DFT results

Calculations on a Si dopant on a P site (Si_P) in β-SrGeP2O8 (1 in 8) with DFT-r2SCAN yield a cell spin magnetic moment of 1 μB and a highest spin magnetic moment among all atomic sites of 0.556 μB.